Calculations on MoOCl4 on an initially clean (111) surface of CoSi2, topmost layers Si-Co-Si (coverage 0.91 per nm², intact) with r2SCAN+rVV10 (remark: not checked against measurements; partly dissociated, with a bond stretched by over 18%; at best metastable, as a reacted form is lower in r2SCAN+rVV10) yield an adsorption energy (negative if bound) of -3.30 eV.
With RPBE//rev-vdW-DF2, we obtain for MoO2I2 on Al/Mo(110) at an Al precoverage of 14.3 atoms/nm² (1.12 nm² cell) (remark: the same calculation in rev-vdW-DF2 missed its lab check on clean surfaces; it may split as it lands) an adsorption energy E_ads (negative = bound) of -2.37 eV and a change in adsorption energy relative to the clean surface (positive = weaker binding) of 1.64 eV.
Calculations on adsorbed CuCl on θ-CuAl2(101) with mixed Al/Cu termination with rev-vdW-DF2 (remark: this method missed its lab check) yield an adsorption energy E_ads (negative = bound) of -3.48 eV and a formation energy referenced to solid Cu and gas-phase HCl and H2 of -1.39 eV.
With rev-vdW-DF2, we obtain for AlCl3 on the Al-terminated (110) surface of γ-TiAl bearing 8.8 Cl atoms per nm² (1.37 nm² cell) (remark: this method missed its lab check on clean surfaces; the surface itself rearranges; the layer rearranges into a higher form than its reference, and a lower one may exist; an adsorbed state may be short-lived; the layer has a lower arrangement that the search missed; the search may have missed a lower arrangement of the layer; may include a further rebuilding of the surface; the layer is metastable) an adsorption energy E_ads (negative = bound) of -0.83 eV and a change in adsorption energy relative to the clean surface (positive = weaker binding) of 1.18 eV.
With r2SCAN+rVV10//rev-vdW-DF2, we obtain for AlI3 adsorbed on Al-terminated Al3Ta(110) precovered with 3.6 N(CH3)2 per nm² (1.4 nm² cell) (remark: the same calculation in rev-vdW-DF2 missed its lab check on clean surfaces; the layer rearranges into a higher form than its reference, and a lower one may exist; it may split as it lands) an adsorption energy E_ads (negative = bound) of -1.65 eV and a change in adsorption energy relative to the clean surface (positive = weaker binding) of 1.10 eV.
With rev-vdW-DF2, we obtain for HMe-amd adsorbed on Ni/Si-terminated NiSi(010) (axes b < a < c) (HMe-amd: N,N'-dimethylacetamidine) (remark: this method missed its lab check) an adsorption energy E_ads (negative = bound) of -2.33 eV and a reaction energy to form it from the gases CH4, NH3 and H2 of 2.22 eV.
With optB88-vdW//rev-vdW-DF2, we obtain for the HCHO adsorbate on Ru(0001) with an existing adlayer of 1.9 C5H4Me per nm² (1.59 nm² cell) (remark: the same calculation in rev-vdW-DF2 missed its lab check on clean surfaces) an adsorption energy E_ads (negative = bound) of -1.34 eV.
Calculations on HCOOH adsorbed on Ir(111) already carrying 7.8 CO adsorbates per square nanometre (1.03 nm² cell) with RPBE//rev-vdW-DF2 (remark: the same calculation in rev-vdW-DF2 missed its lab check on clean surfaces) yield an adsorption energy E_ads (negative = bound) of 0.68 eV and a change in adsorption energy relative to the clean surface (positive = weaker binding) of 0.74 eV.
With rev-vdW-DF2//r2SCAN+rVV10, we obtain for HBr adsorbed on Ge(110), with one H on each top Ge atom (coverage 0.74 per nm², intact) (remark: not checked against measurements) an adsorption energy (negative if bound) of -0.16 eV.
Calculations on SiCl4 adsorbed on Si-terminated PtSi(011) (axes b < a < c) precovered with 3.8 CH3 per nm² (1.58 nm² cell) with RPBE//rev-vdW-DF2 (remark: the same calculation in rev-vdW-DF2 missed its lab check on clean surfaces) yield an adsorption energy E_ads (negative = bound) of 0.32 eV and a change in adsorption energy relative to the clean surface (positive = weaker binding) of 0.07 eV.
Calculations on EtSH adsorbed on bare rutile GeO2(110) (coverage 0.93 per nm², intact) with r2SCAN+rVV10 (remark: not checked against measurements; depends on the slab's thickness) yield an adsorption energy (negative if bound) of -1.61 eV.
Calculations on PH3 on amorphous Ta2O5 with 4.7 OH/nm² (coverage 0.79 per nm², intact) with ωB97M-V//r2SCAN+rVV10 (remark: not checked against measurements; one small patch, and a learned potential made the glass; the surface is metastable, as it has a lower form) yield an adsorption energy (negative if bound) of -0.57 eV.